Calculated properties

B20 MnSi (P213) (double counting: fixed, kelvin: 600) was studied in PBEsol+DMFT at 600 K with a fixed double counting, where its magnetic-ion contribution to the states at the poorer edge of the DMFT gap (0 if there is no gap or a wide band sets it) equals 0.0 %.